First-principles data

| compound | symmetry | system | functional | remark | result |
|---|---|---|---|---|---|
| MgCu2SiS4 | No. 31 | - | DFT (PBEsol) | - | me* 0.23 m_0 |
| Co2FeNiS6 | R3 | +0.75% uniaxial strain along [0001] | DFT (PBEsol) | - | DOS near EF (about ±0.2 eV) 0.440 states/eV per atom; strain energy Es 0.225 meV per atom; σ_uniaxial (tensile > 0) 0.871 GPa |
| VRhCoIr | Pmmm | +1.6% biaxial strain in the (001) plane | r2SCAN meta-GGA | - | DOS near EF (about ±0.2 eV) 0.583 states/eV per atom; average vF 4.167 10⁵ m/s; average in-plane stress (σxx + σyy)/2 (tensile > 0) 7.706 GPa |
| Na2Sb2SeS3 | No. 12 | - | r2SCAN meta-GGA | - | E_form -0.75 eV/atom |
| Sn4Pb2STe5 | No. 156 | - | r2SCAN meta-GGA | - | me* 0.14 m_0 |
| CoAuAgIn | I-4m2 | - | DFT (PBEsol) | - | DOS near EF (about ±0.4 eV) 0.789 states/eV per atom; maximum site-projected spin moment 1.231 Bohr magnetons |
| CoRhAs2 | Pmn21 | - | DFT-LDA | doubtful: it includes the strain energy of another functional's geometry | E_form -0.39 eV/atom |
| Ge2H6O2Se | No. 63 | - | rVV10 | - | bulk modulus 13 GPa |
| Y3IrCuNiAl3 | No. 189 | - | MS-B86bl | - | DOS near EF (about ±0.4 eV) 0.769 states/eV per atom |
| LaLiIn5 | No. 123 | - | HSE06 hybrid DFT | - | volume per atom 25.4 Å³/atom |
| beta-oxygen (O) | - | at 1 GPa | DFT-LDA | doubtful: the pseudopotential, basis or grid may have caused an error | volume per atom 13.6 Å³/atom |
| Ba2Sc2O5 | No. 123 | at 6 GPa | HSE06 hybrid DFT | doubtful | direction-averaged hole mass mh (harmonic mean) 1.119 m_0 |